A two-dimensional crystal of BiTe₂ (C2/m, #12) (1 layer) was studied in rVV10, where its CBM depth below vacuum equals 4.38 eV.
Within GGA-PBEsol, Zn₆AgPd₂ (P-62m, #189) is found to have a bulk modulus B0 of 125 GPa.
a (10-10)-oriented Y₃As₂Bi surface (P-3m1, #164) (3.6 Å film) was studied in r2SCAN+SOC, where its CBM depth below vacuum equals 3.82 eV.
Within HSE, the (010) surface of Ru5Rh (Cm) (8.1 Å film) is found to have an electronic density of states near the Fermi level (within about 0.2 eV) of 0.949 states/eV per atom.
Within HISS, a neutral Cl monovacancy (site 2 of 8) in W₆PCl₁₇ (Imm2, #44) (24-atom cell) is found to have a theoretical max. energy gap near EF of 0.686 eV, a theoretical energy gap between occupied and unoccupied states of 0.686 eV, a total spin magnetic moment of the cell of 3 Bohr magnetons and a largest on-site spin moment of 0.655 Bohr magnetons.
A neutral Ti vacancy (next to 3 N) in Ti4BN2 (Cmcm) (42-atom cell, from the pure elements) was studied in WC (remark: doubtful: it includes the strain energy of another functional's geometry), where its E_f equals 4.44 eV.
A (110) slab of W₅As₄ (about 14 Å thick) was studied in GGA-PBEsol, where its theoretical band gap Eg equals 0.00 eV.
Ir substituting for Ti in NiAs-type TiSe (P63/mmc) (1 in 18) was studied in MS1 (remark: doubtful: the cells may differ in a second way, such as a distortion that only some of them made, so their differences needn't come from the stated change), where its electronic density of states near the Fermi level (within about 0.4 eV) equals 0.688 states/eV per atom.
Al2Se3 (P3m1) was studied in rVV10, where its CBM effective mass equals 0.35 m₀.
Within r²SCAN, a (010)-oriented Au₂Y₃Ge₄ surface (C2/m, #12) (6.6 Å film) is found to have an E_vac − EF of 4.02 eV.
Ag substituting for Sc in Sc4C3 (I-43d) (1 in 16) was studied in HSE, where its theoretical max. energy gap near EF equals 0.987 eV and its theoretical energy gap between occupied and unoccupied states equals 0.000 eV.
a (110)-oriented Sn₄Co surface (Ccce, #68) (5.4 Å film) was studied in DFT-LDA, where its E_vac − EF equals 4.55 eV.
In the lab, ZnTe (zincblende, F-43m) shows an electron affinity of 3.53 eV. a (10-10)-oriented zinc telluride surface (P6₃mc, #186) (7.4 Å film) was studied in DFT-LDA, where its CBM depth below vacuum equals 3.89 eV.
Se incorporated on the Te sublattice in Sc₂SbTe (P4/mmm, #123) (1 in 8) was studied in HSE, where its electronic density of states near the Fermi level (within about 0.4 eV) equals 0.369 states/eV per atom.
Within TASK, Te incorporated on the vanadium sublattice in indium vanadate-V (1 in 4) is found to have a total spin magnetic moment of the cell of 0.992 Bohr magnetons and a largest on-site spin moment of 0.463 Bohr magnetons.
Within PET-OMat-S (machine-learned potential), As substituting for Se in Cd6SSe2Te3 (Pmm2) (1 in 4) is found to have a substitutional energy of 1.60 eV.